Calculated properties

Calculations on a P self-interstitial in K3AlP2 (P-1) (in the growth that favours it most) with r2SCAN+rVV10 with HSE06 band edges (remark: further charges may be stable) yield a formation energy with Fermi level at valence band top (charge +1) of 0.98 eV, a formation energy with Fermi level at valence band top (charge 0) of 0.38 eV, a formation energy with Fermi level at valence band top (charge -1) of 1.17 eV, a formation energy with Fermi level at valence band top (charge -2) of 3.46 eV and a formation energy with Fermi level at valence band top (charge -3) of 4.50 eV. Calculations on a hole trapped by its own lattice distortion in Al2S3 (I4_1/amd) with DFT (r2SCAN) yield a trapping energy of 0.28 eV, a level above valence band of 0.96 eV and a distortion energy of 0.68 eV.